Simulation summary

GaOF (Pmmn, #59) was studied in r2SCAN+rVV10, where its occupation n_2p per F atom equals 5.5 and its barycentre of the filled part of the F 2p band referenced to the valence band edge Ev equals -3.63 eV. CaYMgGa (F-43m, #216) was studied in r2SCAN meta-GGA, where its real part of the dielectric function at 633 nm equals 1.7 and its imaginary permittivity ε″ at 633 nm equals 24. Within r2SCAN meta-GGA, CuHgSBr (Pbam, #55) is found to have a hole eff. mass (c direction) of 0.54 m₀ and an effective mass of holes in the a direction of 10 m₀. cesium tetrachloropalladate(II) (Cs2PdCl4) (P4/mmm, #123) was studied in GW (G₀W₀@r2SCAN), where its calculated lowest direct bandgap equals 4.62 eV, its renormalisation factor Z at the valence-band maximum equals 0.77, its quasiparticle renormalization factor Z at the CBM equals 0.79, its calculated electronic band gap Eg with SOC included equals 4.51 eV and its calculated minimum direct band gap with spin-orbit coupling equals 4.51 eV. Within r2SCAN meta-GGA, SrCu2In3 (P6/mmm, #191) is found to have a magnitude of CQ(Cu) of 2.71 MHz, a highest-frequency Cu NQR line of 1.36 MHz, an electric field gradient Vzz at In of -7.61 ×10²¹ V/m², a ηQ(In) of 0.14, a magnitude of CQ(In) of 142 MHz and a highest-frequency In NQR line of 23.6 MHz. Within r2SCAN meta-GGA, Ba2Pt3RhO12 (R-3m, #166) is found to have an electric field gradient Vzz at Ba of -0.25 ×10²¹ V/m², a ηQ(Ba) of 0.00, a magnitude of CQ(Ba) of 1.40 MHz, a highest-frequency Ba NQR line of 0.701 MHz, an electric field gradient Vzz at Rh of -11.3 ×10²¹ V/m² and a ηQ(Rh) of 0.00. Within r2SCAN meta-GGA, Au2InBi (Pmmn, #59) is found to have an absorptive part of the interband relative permittivity at 3 eV of 8.2 and an absorptive part of the interband relative permittivity at 5 eV of 4.6. C8H5NiS5 (P2_1, #4) was studied in r2SCAN+rVV10 shifted to the HSE06 gap, where its long-wavelength index of refraction equals 2.41, its ε_inf equals 5.80, its index of refraction at 589 nm equals 3.20, its optical birefringence (λ → ∞) equals 1.103, its refractive-index anisotropy at 589 nm equals 3.134 and its direct absorption edge (α = 1 μm⁻¹) equals 1.39 eV. Na2CeSb2S6 (C2/m, #12) was studied in HSE06 hybrid DFT, where its calculated lowest direct bandgap equals 1.50 eV, its calculated electronic band gap Eg with SOC included equals 1.36 eV and its calculated minimum direct band gap with spin-orbit coupling equals 1.37 eV. La6Pd5Pt (Immm) was studied in r2SCAN meta-GGA, where its average Bader charge of La equals 1.41 e, its average Bader charge of Pd equals -1.35 e and its average Bader charge of Pt equals -1.73 e. Y3Ag5Al6 (Immm) was studied in r2SCAN meta-GGA, where its perceptual lightness L* equals 81, its redness (a*) equals 1, its CIELAB b* equals 6 and its C* (CIELAB color) equals 6. Within r2SCAN meta-GGA, LaAu8Al2 (P-1) is found to have a ħω_p of 4.07 eV, a vF,rms of 6.14 ×10⁵ m/s, a figure of merit ρ0λ of 19.8 ×10⁻¹⁶ Ω m², a minimum plasma energy ħω_p of 3.93 eV, a maximum plasma energy ħω_p of 4.21 eV and a product of bulk resistivity and mean free path (ρ0λ) along the optimal axis of 17.9 ×10⁻¹⁶ Ω m². Within r2SCAN meta-GGA, RhIr2Pt2 (C2/m, #12) is found to have a formation energy of 0.03 eV/atom. Within r2SCAN meta-GGA, Sc3Ni8Ir (R3m) is found to have a ρλ product along the least favorable axis of 20.7 ×10⁻¹⁶ Ω m² and a spin polarization of the current of 21 %. La4Ir7Ge6 (Im-3m) was studied in r2SCAN meta-GGA, where its average Bader charge of La equals 1.58 e, its average Bader charge of Ir equals -0.89 e and its average Bader charge of Ge equals -0.02 e. Cs3NdSb2O6 (P-3m1, #164) was studied in r2SCAN meta-GGA, where its splitting of the top two valence bands equals 0.66 eV.